Calculated properties

ScSbO4 (Cmmm), (010) surface by HSE06, as a correction to r2SCAN+rVV10 => IP_HSE06 8.76 eV, E_vac − E_CBM (HSE06, most stable face) 5.29 eV
trigonal palladium aluminum nitride (PdAl₃₅N₃₆) (P3m1, No. 156) by DFT (r2SCAN) => G 127 GPa, Young's modulus 316 GPa